DFT results

r2SCAN+SOC predicts that a (001)-oriented surface of TlZnCl3 (#12) (14.6 Å slab) (remark: doubtful: it includes the strain energy of another functional's geometry) has a γ_surf of 0.07 J m⁻². HSE06 gives the (110) surface of Sc2FeAg (P4/mmm) (4.4 Å film) (remark: doubtful) a calculated bandgap energy of 0.00 eV. HSE06 predicts that MgHfPt2Sb2 (#122) (remark: doubtful: it includes the strain energy of another functional's geometry) has a formation energy per atom of -1.06 eV/atom. r2SCAN gives the point defect V_Pt[0] in Ca2RhPt3 (#166) (24-atom simulation cell, with respect to the elemental phases) a formation energy E_f of 2.63 eV. AM05 predicts that the point defect Se_S (next to 1 Ag, 2 Y and 1 Zr) in YAgZrS4 (#74) (substituted fraction x = 1/16) has a calculated max. energy gap near EF of 0.514 eV and a calculated E_LUMO − E_HOMO of 0.514 eV. HSE06 gives Ge substituting for As (site 1 of 2) in Ga4PAs2Sb (Pm) (1 in 8) (remark: doubtful) a substitution energy of 1.43 eV. rev-vdW-DF2 predicts that a two-dimensional crystal of TaSnS4 (#11) (number of layers: 2) has a work function of 5.82 eV. HSE06 predicts that the point defect V_O[0] in SrFeO6I (#149) (cell size N_atoms = 27) (remark: not the ground state; doubtful: two programs disagree under PBEsol) has a calculated max. energy gap near EF of 2.714 eV, a total spin moment ms of the cell of 15 Bohr magnetons and a maximum spin magnetic moment on a single atom of 4.131 Bohr magnetons. PBEsol predicts that a (11-20)-oriented surface of La2ZnVO6 (#148) (11.1 Å slab) (remark: doubtful: the result may have an error that comes from the set-up or the analysis) has a maximum spin magnetic moment on a single atom of 1.003 Bohr magnetons. TASK predicts that a (001)-oriented surface of IrSbTe (#198) (9.6 Å slab) has a valence band maximum below the vacuum level of 4.71 eV. mTASK gives the (110) surface of SrH4N2 (I41/amd) (9.6 Å film) (remark: doubtful: the result may have an error that comes from the set-up or the analysis) a calculated direct band gap of 4.291 eV. r2SCAN predicts that W substituting for Ta in Ta2Ni3Zn (P63/mmc) (1 in 12) has a lattice parameter a of 4.841 Å, a lattice parameter c of 7.676 Å, a mean dopant–neighbour distance over the 16 closest atoms of 2.825 Å and a change in average atomic volume of -0.433 %.